Q: What does HSE06 give for IrPd (P4/mmm, No. 123) (remark: doubtful: it includes the strain energy of another functional's geometry)?
A: The E_form is 0.24 eV per atom.

Task: estimate the MACE-MPA-0 (machine-learned potential) result for ZrZnAg (P4/nmm, No. 129).
Answer: E_form -0.13 eV per atom

Q: What does SCAN give for half-Heusler TiCoAs?
A: The E_form is -0.92 eV per atom.

Task: estimate the HSE06 result for NbVW (P4/nmm, No. 129).
Answer: E_form 0.00 eV per atom

Task: estimate the SevenNet-0 (machine-learned potential) result for Sr₃AsSb (Pmmn, No. 59).
Answer: E_form -1.09 eV per atom

Q: What does r2SCAN give for CuSiNS (P6₃mc, No. 186)?
A: The E_form is 0.47 eV per atom.

Task: estimate the HSE06 result for Zn₃HfTi₂N₆ (C2/m, No. 12).
Answer: E_form -0.89 eV per atom

Q: What does vdW-DF-cx give for Ca₂Pd₂Li (Immm, No. 71) (remark: doubtful: it includes the strain energy of another functional's geometry)?
A: The E_form is -0.56 eV per atom.

Q: What does HSE06 give for Cs2AgBr (P4/mmm)?
A: The E_form is -0.91 eV per atom.

Task: estimate the BEEF-vdW result for TeAsBr (P3m1).
Answer: E_form -0.32 eV per atom

Task: estimate the r2SCAN+SOC result for HfNb2WP4 (Pmm2).
Answer: E_form -0.96 eV per atom

Q: What does LDA give for HgZn₅Se₂Te₄ (P3m1, No. 156)?
A: The E_form is -0.42 eV per atom.